Computed values

Mg2SiO4 (Fd-3m), neutral Si vacancy, 28-atom cell by r2SCAN → average outward movement of the atoms coordinating the defect site 0.660 Å, maximum change in position of a host atom 0.701 Å